First-principles data

Task: estimate the r2SCAN result for BABF (P6$_{3}$/m, #176).
Answer: net magnetic moment 0.00 μB per atom

Q: What does r2SCAN give for KMnFeAs2 (I-4m2)?
A: The largest atomic moment is 3.58 μB, the magnetisation is 0.00 T and the lead of parallel spins over the best other order is -374 meV per magnetic atom.

Q: What does r2SCAN give for Li$_{3}$EuMoN$_{4}$ (I222, #23)?
A: The formation energy is -0.76 eV per atom.

Task: estimate the r2SCAN result for ScTaBe$_{2}$B$_{2}$ (P$\bar{3}$m1, #164).
Answer: formation energy -0.54 eV per atom

Q: What does r2SCAN+rVV10 give for NaH$_{5}$TeO$_{6}$ (P1, #1)?
A: The formation energy is -1.23 eV per atom.

Task: estimate the HSE06 result for Ba$_{2}$PbHfO$_{6}$ (Fm$\bar{3}$m, #225).
Answer: net magnetic moment 0.00 μB per atom

Task: estimate the r2SCAN linear response, mean field result for BaOs$_{2}$O$_{6}$ (Fm$\bar{3}$m, #225).
Answer: mean-field Néel temperature by linear response 1006 K

Task: estimate the r2SCAN result for strontium lutetium oxide (Cmcm, #63).
Answer: formation energy -3.60 eV per atom

Q: What does HSE06 give for LuHfO$_{3}$F (Pc, #7)?
A: The formation energy is -3.73 eV per atom.

Q: What does r2SCAN give for TlGeI$_{3}$ (R3c, #161)?
A: The volume is 42.9 Å³ per atom.

Q: What does PBE give for BeAl2SeS3 (R-3m)?
A: The volume is 17.4 Å³ per atom.

Task: estimate the r2SCAN result for Ir$_{2}$Be$_{2}$Si (I4/mmm, #139).
Answer: theoretical band gap 0.00 eV

Q: What does r2SCAN give for Cs3Ti4F16 (C2/m) (remark: the magnetic order is undecided)?
A: The largest atomic moment is 0.53 μB, the magnetisation is 0.08 T and the size of the spin polarisation at Fermi level is 100 %.

Q: What does r2SCAN+rVV10 give for TaTcTe$_{4}$ (Pc, #7)?
A: The energy above competing phases is -16 meV/atom.

Q: What does r2SCAN+U give for Ca$_{2}$Mn$_{2}$O$_{5}$ (Pbam, #55)?
A: The formation energy is -2.62 eV per atom.

Task: estimate the r2SCAN result for Na$_{5}$NiO$_{2}$(CO$_{3}$) (Pmm2, #25).
Answer: density 2.50 g/cm³, energy above competing phases 44 meV/atom and cohesive energy 4.18 eV/atom